[r²SCAN+rVV10] stepped Si(001)-(2×1) with nonrebonded SB steps, H-terminated except at the reaction site, reaction Si2H6(g) → SiH3* + SiH3* (dissociative adsorption) at two neighbouring atoms of a step's edge (bare Si and bare Si), periodic surface cell, 4.73 nm² (remark: its electronic state is in doubt): ZPE shift of the forward reaction barrier, from the adsorbed state = -0.05 eV, ZPE correction to the transition state energy, referenced to the separated reactants = -0.02 eV
[r²SCAN+rVV10] otherwise H-covered 4H-SiC(000-1), reaction SiHCl3(g) → SiCl3* + H* (dissociative adsorption) at two neighbouring top atoms (bare C and bare C), periodic surface cell, 0.98 nm²: ZPE shift of the forward reaction barrier, from the adsorbed state = -0.08 eV, ZPE correction to the transition state energy, referenced to the separated reactants = -0.07 eV, ZPE contribution to the adsorption energy of the precursor state before reaction = 0.01 eV, ZPE correction to the reaction energy, separated reactants → product = 0.11 eV